First-principles data

## In2Au3Ba2 (C2/m)
r²SCAN results
states at Fermi level with spin-orbit coupling: 0.42 per eV per atom

## Y2MgRh5Si2 (P4/mbm)
r²SCAN results
absorption of a small sphere in water (400 to 700 nm): 21 μm²/μm³
absorption of a small sphere in water (700 to 1350 nm): 4.9 μm²/μm³

## PdCs3Cl5 (P4/mbm)
r2SCAN+rVV10 results
distance to the next valence band: 0.00 eV

## CuPt2Ca2 (C2/c)
r²SCAN results
absorption of a small sphere in water (400 to 700 nm): 19 μm²/μm³
absorption of a small sphere in water (700 to 1350 nm): 8.1 μm²/μm³

## VMnSe4 (P2/m)
r2SCAN+rVV10 results
calculated band gap: 0.00 eV

## Ti4AuC2P (P-6m2)
r²SCAN results
volume: 13.2 Å³/atom

## RhMnSr2O6 (I4/m)
r2SCAN+U results
volume: 11.6 Å³/atom

## Co4TeO8 (P-1)
r2SCAN+U results
hole mass (at 3° from [110]): 1.6 m_e
hole mass (at 2° from [1−10]): 2.5 m_e
hole mass (at 2° from the normal to the ab plane): 15 m_e

## Cs2Rb2PuO6 (C2/m)
HSE06 results
calculated band gap: 2.59 eV

## CrCoPt2 (P4/mmm)
r²SCAN results
site moments (Cr): 3.17 μB
site moments (Co): -2.02 μB
site moments (Pt): -0.13 μB

## GeIrO4 (Cmmm)
r²SCAN results
states at the Fermi level per eV per atom of its element (Ge 4s): 0.009
states at the Fermi level per eV per atom of its element (Ge 4p): 0.013
states at the Fermi level per eV per atom of its element (Ir 5d): 0.80
states at the Fermi level per eV per atom of its element (O 2p): 0.15

## BaSbS2F (P-1)
r2SCAN+rVV10 results
energy above hull: 0.0 meV/atom
cohesive energy: 4.41 eV/atom
density: 4.54 g/cm³
formation energy with spin-orbit coupling: -1.998 eV/atom